Calculated properties

Q: What does r2SCAN+rVV10 give for W-site Re in free-standing 2H-WSe2 single layer (remark: such values missed their lab check)?
A: The (+/0) charge transition level above the VBM is 1.02 eV, the (+/0) charge transition level below the CBM is 0.68 eV, the vacuum-referenced (+1/0) charge transition level is -4.33 eV, the (0/−) charge transition level above the VBM is 1.77 eV, the (0/−) charge transition level below the CBM is -0.06 eV and the vacuum-referenced (0/-1) charge transition level is -3.58 eV.

Q: What does r2SCAN+rVV10 give for OH on Se's site in free-standing monolayer PdSe2 (pentagonal) (remark: such values missed their lab check)?
A: The (+/0) charge transition level above the VBM is -0.11 eV, the (+/0) charge transition level below the CBM is 1.72 eV, the vacuum-referenced (+1/0) charge transition level is -5.73 eV, the (0/−) charge transition level above the VBM is 1.00 eV, the (0/−) charge transition level below the CBM is 0.61 eV and the vacuum-referenced (0/-1) charge transition level is -4.61 eV.

Q: What does r2SCAN give for As on In's site in CuAu-I ordered InGaAs2 (P-4m2) (net spin 0 μB at charge +2 and 1 μB at charge +1) (remark: this method missed its lab check)?
A: The (2+/+) charge transition level above the VBM is 0.13 eV and the (2+/+) charge transition level below the CBM is 0.17 eV.

Q: What does r2SCAN give for the (C_Si + V_Si) complex in zinc-blende SiGe (ordered alloy, total magnetic moment 1 μB for q = -1 and 0 μB for q = -2) (remark: the spin is unsure; the same atoms are lower as another defect; this method missed its lab check)?
A: The (−/2−) charge transition level above the VBM is 0.54 eV and the (−/2−) charge transition level below the CBM is 0.23 eV.

Task: estimate the DD-RSH-CAM + a hydrogenic model with r2SCAN's band mass result for Na_i in zinc-blende aluminum phosphide (remark: a lower state may be missing; this method missed its lab check).
Answer: (+/0) charge transition level above the VBM 2.44 eV and (+/0) charge transition level below the CBM 0.05 eV

Q: What does G₀W₀@r2SCAN + r2SCAN relaxation energies give for H_F in sellaite (magnesium fluoride) (remark: the host's gap may be too narrow; not converged with the cell's size; not checked against measurements)?
A: The (2+/0) charge transition level above the VBM is 5.88 eV.

Q: What does r2SCAN+rVV10 give for coplanar Cl_S–V_S defect pair in 2D 2H-MoS2 (free-standing monolayer) (remark: such values missed their lab check)?
A: The (+/0) charge transition level above the VBM is 0.62 eV, the (+/0) charge transition level below the CBM is 1.15 eV, the vacuum-referenced (+1/0) charge transition level is -5.54 eV, the (0/−) charge transition level above the VBM is 1.70 eV, the (0/−) charge transition level below the CBM is 0.06 eV and the vacuum-referenced (0/-1) charge transition level is -4.46 eV.

Q: What does r2SCAN give for a vacancy of Si next to interstitial Cl in diamond cubic Si (Fd-3m) (net spin 1 μB at charge +2 and 0 μB at charge +1) (remark: may be a broken-symmetry spin state; one charge would lose its carrier to a band; this method missed its lab check)?
A: The (2+/+) charge transition level above the VBM is -0.06 eV and the (2+/+) charge transition level below the CBM is 0.84 eV.

Task: estimate the HSE06 result for Ge_Al in aluminum nitride (net spin moment: 0 μB for charge +1, 1 μB for charge 0) (remark: one charge is never the lowest (negative U)).
Answer: (+/0) charge transition level above the VBM 5.24 eV and (+/0) charge transition level below the CBM 0.35 eV

Task: estimate the HSE06 result for C_O in free-standing monolayer BiOCl (remark: one charge is never the lowest in HSE06 (negative U); such values missed their lab check).
Answer: (0/−) charge transition level above the VBM 2.12 eV, (0/−) charge transition level below the CBM 1.65 eV, vacuum-referenced (0/-1) charge transition level -6.05 eV, (−/2−) charge transition level above the VBM 1.75 eV, (−/2−) charge transition level below the CBM 2.02 eV and vacuum-referenced (-1/-2) charge transition level -6.43 eV

Q: What does r2SCAN give for Pt_Ge in germanium (net spin moment: 1 μB for charge +1, 0 μB for charge 0) (remark: the spin is unsure; this method missed its lab check)?
A: The (+/0) charge transition level above the VBM is 0.00 eV and the (+/0) charge transition level below the CBM is 0.44 eV.
Experiment gives Ge (Fd-3m) a defect level below the conduction band of 0.17 eV (for Pt, electron trap, donor assignment questioned, DLTS) and a defect level below the conduction band of 0.21 eV (for Pt, electron trap, donor assignment questioned, DLTS).

Task: estimate the r2SCAN+rVV10 result for an adatom of Hf on free-standing monolayer InSe (remark: the same atoms are lower as another defect; such values missed their lab check).
Answer: (+/0) charge transition level above the VBM 0.54 eV, (+/0) charge transition level below the CBM 1.54 eV and vacuum-referenced (+1/0) charge transition level -5.73 eV

Q: What does HSE06 give for F on O's site in HfZrO4 (Cmmm) (on the 4g site with 1 Hf + 2 Zr neighbours at a mean 2.10 Å) (remark: a lower state may be missing; a charge may not be stable; the carriers may be the host's own; the host's gap may be too narrow; this method missed its lab check)?
A: The (0/−) charge transition level above the VBM is 5.25 eV and the (0/−) charge transition level below the CBM is 0.06 eV.

Task: estimate the r2SCAN result for the N_O defect in a-In-Zn-O (In/Zn = 1/1) (on a fourfold-coordinated O site with Zn (1.92, 1.96, 2.04 Å) and In (2.21 Å) neighbors in the pristine host) (remark: a learned potential made the glass; not checked against measurements, and a related check on crystals missed; one site in one model; includes a lasting rearrangement of the glass; in a larger cell the conduction band may take its electrons).
Answer: (+/−) charge transition level above the VBM 0.88 eV

Q: What does PBEsol on r2SCAN geometries give for an additional copper atom in the amorphous Si3N4 matrix (ensemble mean over amorphous models, lowest-energy site in each) (remark: not checked against measurements; a learned potential made the glass; the guest binds to a flaw of the glass in some cells; a charge between them is left out, as it didn't stay on the guest)?
A: The (+/−) charge transition level above the VBM is 1.73 eV.

Task: estimate the PBEsol on r2SCAN geometries result for an extra Mo atom in amorphous SiO2 with one OH group to six Si (mean over cells' lowest sites) (remark: not checked against measurements; the glass is a bond-switching model).
Answer: (+/0) charge transition level above the VBM 2.74 eV

Task: estimate the G₀W₀@r2SCAN + r2SCAN relaxation energies result for Sn_C in 4H-silicon carbide (Wyckoff 2b site, 4-fold coordinated by Si, mean neighbour distance 1.88 Å) (remark: a charge may not be stable; an unsure finite-size correction; the host's gap may be too narrow; not converged with the cell's size; not checked against measurements).
Answer: (3+/2+) charge transition level above the VBM 0.18 eV

Task: estimate the HSE06 result for Sr_B in h-boron nitride (P6_3/mmc, No. 194) (remark: the host's gap may be too narrow; not checked against measurements).
Answer: (+/0) charge transition level above the VBM 1.40 eV, (+/0) charge transition level below the CBM 4.12 eV, (0/−) charge transition level above the VBM 2.18 eV and (0/−) charge transition level below the CBM 3.34 eV

Task: estimate the DD-RSH-CAM result for Mg_Sr in cubic perovskite STO (remark: the carriers may be the host's own; a charge may not be stable).
Answer: (2+/0) charge transition level above the VBM 1.27 eV and (2+/0) charge transition level below the CBM 2.99 eV

Task: estimate the HISS result for P_Al in α-aluminum oxide (R-3c, No. 167) (net spin moment: 0 μB for charge -2, 1 μB for charge -3) (remark: one charge is never the lowest (negative U); this method missed its lab check).
Answer: (2−/3−) charge transition level above the VBM 7.84 eV and (2−/3−) charge transition level below the CBM 1.60 eV

Q: What does r2SCAN give for O interstitial in amorphous In-Ga-Zn-O (In:Ga:Zn = 4:2:3) (at the position where it settles into a peroxide moiety at charge 0, one O bridging In atoms at 2.11 and 2.29 Å, the other bridging In atoms at 2.17 and 2.21 Å) (remark: a learned potential made the glass; not checked against measurements, and a related check on crystals missed; one site in one model)?
A: The (0/2−) charge transition level above the VBM is 0.76 eV.

Q: What does DD-RSH-CAM give for P on Hf's site in HfO2 (Pca21) (remark: this method missed its lab check)?
A: The (+/−) charge transition level above the VBM is 4.15 eV and the (+/−) charge transition level below the CBM is 2.95 eV.

Q: What does DD-RSH-CAM give for Zr_Al in indium aluminum nitride InAl7N8 (Cm, No. 8) (alloy with ordered site occupancy, 4b crystallographic site with 4 adjacent nitrogen atoms, 1.90 Å away on average) (remark: less sure for a partly filled d or f shell; this method missed its lab check)?
A: The (+/0) charge transition level above the VBM is 4.78 eV and the (+/0) charge transition level below the CBM is 0.45 eV.

Q: What does rev-vdW-DF2 give for N substituting for S in free-standing monolayer 1T-PtS2 (remark: such values missed their lab check)?
A: The (+/0) charge transition level above the VBM is -0.05 eV, the (+/0) charge transition level below the CBM is 1.81 eV, the vacuum-referenced (+1/0) charge transition level is -6.61 eV, the (0/−) charge transition level above the VBM is 1.55 eV, the (0/−) charge transition level below the CBM is 0.21 eV and the vacuum-referenced (0/-1) charge transition level is -5.01 eV.

Task: estimate the r2SCAN with HSE06 band edges + a polaron self-interaction correction result for Zn_Sc in scandium aluminum nitride ScAl7N8 (Cm, No. 8) (ordered alloy) (remark: the host's gap may be too narrow; this method missed its lab check).
Answer: (0/−) charge transition level above the VBM 1.45 eV and (0/−) charge transition level below the CBM 3.89 eV

Q: What does r2SCAN+rVV10 with HSE06 band edges + a hydrogenic model with r2SCAN's band mass give for Na_i in indium aluminum arsenide In3AlAs4 (P-43m, No. 215) (ordered alloy) (remark: a lower state may be missing; spin-orbit coupling matters here, and is left out)?
A: The (+/0) charge transition level above the VBM is 1.03 eV and the (+/0) charge transition level below the CBM is 0.00 eV.

Task: estimate the DD-r2SCAN result for Rh_i in β-silicon nitride (P6_3/m, No. 176) (net spin moment: 2 μB for charge +1, 1 μB for charge 0).
Answer: (+/0) charge transition level above the VBM 3.89 eV and (+/0) charge transition level below the CBM 3.06 eV

Task: estimate the DD-RSH-CAM + a hydrogenic model with r2SCAN's band mass result for Bi_Ge in alpha-germanium telluride (remark: spin-orbit coupling matters here, and is left out; this method missed its lab check).
Answer: (+/0) charge transition level above the VBM 0.55 eV and (+/0) charge transition level below the CBM 0.00 eV

Q: What does DD-RSH-CAM give for Co_Mg in magnesium aluminate spinel (Fd-3m, No. 227) (remark: less sure for a partly filled d or f shell; the host's gap may be too wide; this method missed its lab check)?
A: The (+/0) charge transition level above the VBM is 3.13 eV and the (+/0) charge transition level below the CBM is 6.10 eV.

Q: What does r2SCAN give for the N_O defect in a-In-Ga-Zn-O with a cation ratio of In:Ga:Zn = 1:3:2 (O site originally coordinated by Ga (1.87 Å) and two In (2.07 and 2.07 Å)) (remark: a learned potential made the glass; not checked against measurements, and a related check on crystals missed; one site in one model)?
A: The (+/−) charge transition level above the VBM is 0.60 eV.

Task: estimate the HSE06 result for Cu_Ga in gallium arsenide (minimum-energy configuration at every charge state).
Answer: (0/−) charge transition level above the VBM 0.16 eV, ∂(ε(0/-1) − E_VBM)/∂P -1 meV/GPa and pressure coefficient of the energy separation from the (0/-1) level up to the CBM 118 meV/GPa
When GaAs (zincblende, F-43m) is measured, the defect level above the valence band is 0.44 eV (for Cu, acceptor).

Task: estimate the dielectric-dependent range-separated hybrid r2SCAN result for P substituting for Se in free-standing monolayer 1T-HfSe2 (remark: a shallow level, mostly set by the cell's size; depends on the cell's size; one charge is never the lowest in HSE06 (negative U); such values missed their lab check).
Answer: (0/−) charge transition level above the VBM 0.56 eV, (0/−) charge transition level below the CBM 1.49 eV and vacuum-referenced (0/-1) charge transition level -5.93 eV